DFT results

With GGA-PBE, we obtain for the (100) surface of Pb2Si3C5 [C2] (7.5 Å film) a specific surface energy of 1.20 J/m².
Calculations on a (100)-oriented surface of HfTi5N6 [C2/m] (6.5 Å thick film) with PET-OMat-S (machine-learned potential) yield a specific surface energy of 1.32 J/m².
With MACE-MPA-0 (machine-learned potential), we obtain for a (100)-oriented surface of FeB-type hafnium monosilicide (17.2 Å thick film) a specific surface energy of 2.28 J/m².
Calculations on a (010)-oriented surface of marcasite-type copper diselenide (15.3 Å thick film) with r²SCAN (remark: doubtful: it includes the strain energy of another functional's geometry) yield a specific surface energy of 0.21 J/m².
With GGA-PBE, we obtain for a (001)-oriented surface of anatase-type tin dioxide (10.4 Å thick film) a specific surface energy of 1.38 J/m².
Calculations on a (10-10)-oriented surface of Zr2AlN MAX phase (5.6 Å thick film) with GGA-PBEsol (remark: doubtful: it includes the strain energy of another functional's geometry) yield a specific surface energy of 2.30 J/m².
Calculations on the (100) surface of CoCu [C2/m] (16.2 Å film) with GGA-PBEsol yield a specific surface energy of 1.98 J/m².
Calculations on a (110)-oriented surface of zinc blende gallium nitride [F-43m] (9.5 Å thick film) with PBEsol+D3 (remark: doubtful: it includes the strain energy of another functional's geometry) yield a specific surface energy of 2.28 J/m².
Calculations on a (010)-oriented surface of Sr2CN2Cl2 [C2/m] (6.3 Å thick film) with r2SCAN+D4 (remark: doubtful: it includes the strain energy of another functional's geometry) yield a specific surface energy of 0.56 J/m².
Experiment gives ZnTe (F-43m) a surface energy of 0.56 J/m² ((110) face, fracture energy, fracture experiments). With PET-OMat-S (machine-learned potential), we obtain for the (10-10) surface of wurtzite ZnTe [P63mc] (3.7 Å film) a specific surface energy of 0.18 J/m².
Calculations on the (110) surface of CrAu4 [I4/m] (9.2 Å film) with RPBE yield a specific surface energy of 1.10 J/m².
With GGA-PBEsol, we obtain for a (10-10)-oriented surface of K2Sb2HfS6 [P-3] (17.6 Å thick film) a specific surface energy of 0.42 J/m².